Computed values

At the PBEsol level, a sheet of InGaSe2 (remark: doubtful) shows an electron affinity of 4.21 eV.
According to PBE+D3(BJ), a sheet of BiSbSe2Te (+4% uniaxial strain along a shortest lattice vector, other dimensions held) has an electron affinity of 4.95 eV.
At the PBE+D2 level, a 2D form of ScGeSbTe4 (remark: doubtful) shows an electron affinity of 4.36 eV.
At the HSE06@PBE level, a 2D form of W2MoTe2SSe3 (remark: doubtful) shows an electron affinity of 3.21 eV.
At the PBEsol level, a 2D form of GeSSe (on the lattice of SnSSe) (remark: doubtful) shows an electron affinity of 6.22 eV.
At the HSE06 level, a 2D form of CrGaS2I2 shows an electron affinity of 4.68 eV.
According to PBEsol, a 2D form of W2SSe3 (remark: doubtful) has an electron affinity of 3.43 eV.
At the r²SCAN level, a 2D form of GeSnS2Se2 (-1.2% uniaxial strain along a shortest lattice vector) shows an electron affinity of 5.56 eV.